Computed values

SevenNet-l3i5 (machine-learned potential) run on GeSi₃C₃Sn (P3m1, No. 156), neutral silicon antisite on the germanium site (site 1 of 2), 48 atoms per supercell, pure elements as reference (remark: doubtful: it relaxed to a cell whose proportions differ from the given one's by over 8%) finished: defect formation enthalpy ΔH_f = 0.02 eV
r2SCAN meta-GGA run on Ni₃PdGeSi₃ (R3, No. 146), neutral palladium antisite on the nickel site, 32 atoms per supercell, pure elements as reference finished: defect formation enthalpy ΔH_f = 0.15 eV
r2SCAN meta-GGA run on Fr₂AsOF₅ (I4mm, No. 107), neutral vacant arsenic site, 36 atoms per supercell, pure elements as reference finished: defect formation enthalpy ΔH_f = 11.97 eV
MACE-MPA-0 (machine-learned potential) run on Pt₃SrP (Pm, No. 6), neutral vacant phosphorus site, 30 atoms per supercell, pure elements as reference finished: defect formation enthalpy ΔH_f = 3.17 eV
SevenNet-0 (machine-learned potential) run on Y6ScGaN8 (P2/m), neutral N interstitial, 32-atom cell, from the pure elements finished: defect formation enthalpy ΔH_f = 1.52 eV
r2SCAN+D3(BJ) run on GaInP₂ (R3̄m, No. 166), neutral vacant phosphorus site (next to 1 P), 32 atoms per supercell, pure elements as reference finished: defect formation enthalpy ΔH_f = 1.46 eV
DFT (PBEsol) run on Rh₅NbSi (P4/mmm, No. 123), neutral vacant silicon site, 28 atoms per supercell, pure elements as reference finished: defect formation enthalpy ΔH_f = 4.77 eV
PET-MAD-S 1.6 (machine-learned potential) run on PdRh₈ (I4/mmm, No. 139), neutral boron interstitial defect, Rh-rich limit, 27-atom supercell finished: defect formation enthalpy ΔH_f = -0.21 eV
HSE06 hybrid DFT run on MoNb₄Ge₃ (C2/c, No. 15), neutral molybdenum antisite on the germanium site (next to 2 Ge and 8 Nb), 32 atoms per supercell, pure elements as reference (remark: doubtful: it includes the strain energy of another functional's geometry) finished: defect formation enthalpy ΔH_f = 2.01 eV
PET-OMat-S+D3(BJ) (machine-learned potential) run on Mo₂S₂SeTe (P6̄m2, No. 187), neutral selenium antisite on the sulfur site (site 2 of 2), 36 atoms per supercell, pure elements as reference finished: defect formation enthalpy ΔH_f = 0.38 eV
r2SCAN meta-GGA run on Ti₂Hf₃Se₉Te (P3m1, No. 156), neutral vacant selenium site (site 1 of 9), 45 atoms per supercell, pure elements as reference (remark: doubtful: it includes the strain energy of another functional's geometry) finished: defect formation enthalpy ΔH_f = 3.93 eV
HSE06 hybrid DFT run on VW3Cr2B4 (C2), neutral B vacancy (site 1 of 3), 30-atom cell, from the pure elements (remark: doubtful: it includes the strain energy of another functional's geometry) finished: defect formation enthalpy ΔH_f = 1.69 eV